Hf6NO in #148 / PBEsol / DOS within ~0.4 eV of E_F 0.552 states/eV per atom
Sc4As3Se in #221 / r2SCAN / DOS within ~0.4 eV of E_F 0.251 states/eV per atom
ScFe4Ga4Al4 in #139, Tl_Al defect, Tl doping level: 25% / LDA / DOS within ~0.4 eV of E_F 0.638 states/eV per atom / spin polarisation in the vicinity of the Fermi level -28.79 % / cell spin magnetic moment 5.024 μB / maximum local spin moment 1.312 μB
LaYGaAl in F-43m, neutral La-on-Y antisite, 32-atom cell / r2SCAN+SOC / DOS within ~0.4 eV of E_F 0.439 states/eV per atom